Simulation summary

When the (010) surface of K2CuNbSe4 in Fddd (16.7 Å film) is calculated with LDA, the electron affinity is 3.66 eV.
We ran TASK on a neutral platinum vacancy defect (Vac_Pt) (next to 5 Se and 1 Te) in monoclinic Pt3SSe3Te2 in Cm (periodic cell with 27 atoms) (remark: doubtful: the average over energy may be far from the value at the Fermi level itself, and can even change the other way) and found that its density of states within about 0.4 eV of the Fermi level is 0.189 states/eV per atom.
When the monoclinic Ag7In3(110) surface in C2/m (8.1 Å thin film) is calculated with BEEF-vdW (remark: doubtful: it includes the strain energy of another functional's geometry), the surface energy is 0.69 J/m2.
We ran PBEsol on tetragonal ordered Ti3Fe2Al0.5In0.5 in I4/mmm and found that its formation energy is -0.37 eV/atom.
We ran r2SCAN on the tetragonal Sc2HfIn(110) surface in P4/mmm (6.9 Å thin film) and found that its computed band gap is 0.00 eV.
When the rhombohedral BaCu4P2(10-11) surface in R-3m (6.9 Å thin film) is calculated with LDA (remark: doubtful: it includes the strain energy of another functional's geometry), the surface energy is 0.98 J/m2.
When a neutral fluorine vacancy defect (Vac_F) in cubic RhF3 in Fd-3m (supercell size: 32 atoms, chemical potential limit: F-rich) is calculated with HSE06 (remark: doubtful: it includes the strain energy of another functional's geometry), the formation energy is 4.26 eV.
We ran PBEsol on the (010) surface of Co5Pt6Cu in Cmmm (5.7 Å film) and found that its work function is 5.30 eV.
We ran r2SCAN on a boron dopant on a mercury site (B_Hg) in zinc-blende HgSe (x_B = 6.25%) and found that its lattice constant a is 6.114 Å, its mean distance from the doped site to its 4 nearest neighbours is 2.114 Å and its change in volume per atom is -3.318 %.
When NbSnS3Se in P3m1 is calculated with r2SCAN+D3(BJ)+SOC, the density of states within about 0.4 eV of the Fermi level is 0.334 states/eV per atom.
We ran MACE-MPA-0 (machine-learned potential) on tetragonal ordered AgGa0.5Al0.5O2 in I-4 and found that its volume is 13.7 Å³/atom.
When the (11-20) surface of RuNiCu2 in R3m (6.4 Å film) is calculated with r2SCAN (remark: doubtful: the cells may be in different spin or electronic states, so their differences needn't come from the stated change), the surface energy is 2.18 J/m2.
When a (001) thin film of La3Ag2Al4 (ca. 8 Å thick, in the ordered crystal's own setting) is calculated with HSE06, the density of states within about 0.2 eV of the Fermi level is 0.332 states/eV per atom.
When hexagonal Zr6FeGaSn in P-6 is calculated with PBEsol, the formation energy is -0.44 eV/atom.
When the tetragonal Ba2TbNbO6(100) surface in I4/m (5.9 Å thin film) is calculated with HISS, the electron affinity is 1.11 eV.
When the orthorhombic ordered GaP0.4Sb0.6(010) surface in Imm2 (10.3 Å thin film) is calculated with r2SCAN, the surface energy is 0.56 J/m2.
We ran PBEsol on an oxygen dopant on a selenium site (O_Se) in chalcopyrite AgAlSe2 in I-42d (substitution level 1/16) and found that its substitution energy is -2.19 eV.
When the tetragonal ScCo4Sb2(100) surface in P4_2/mnm (3.6 Å thin film) is calculated with HSE06, the work function is 4.32 eV.
We ran PBEsol on a neutral gallium vacancy defect (Vac_Ga) (next to 1 Ga and 1 Pt) in triclinic Y3PtGa3 in P-1 (periodic cell with 28 atoms) and found that its density of states within about 0.4 eV of the Fermi level is 0.765 states/eV per atom.
We ran r2SCAN on a neutral iron vacancy defect (Vac_Fe) (site 2 of 4) in monoclinic Fe5CoGe6 in P2/m (periodic cell with 24 atoms) and found that its density of states within about 0.4 eV of the Fermi level is 0.574 states/eV per atom, its spin polarisation near the Fermi level is -12.81 %, its net spin moment of the cell is 21.79 μB and its largest spin moment on one atom is 2.569 μB.
When a neutral native titanium interstitial (Ti_i) in monoclinic CuTi2O5 in C2/c (periodic cell with 32 atoms) is calculated with HLE16, the computed widest gap near the Fermi level is 0.477 eV and the computed gap between filled and empty levels is 0.477 eV.
We ran LDA on orthorhombic ordered In0.625Ga0.375 in Fmmm (remark: doubtful: it includes the strain energy of another functional's geometry) and found that its energy of mixing from In and Ga in the I4/mmm structure is 35.96 meV/atom.
We ran r2SCAN+SOC on the hexagonal ordered Sn0.5Ge0.5(0001) surface in P6_3/mmc (14.1 Å film with H-terminated surfaces) (remark: doubtful: it includes the strain energy of another functional's geometry) and found that its surface energy relative to the bulk and H2 molecules is 0.425 J/m².
When a gold dopant on a manganese site (Au_Mn) in tetragonal KMnF3 in I4/mcm (substitution level 1/8) is calculated with MS-PBEl, the net spin moment of the cell is 4 μB and the largest spin moment on one atom is 4.582 μB.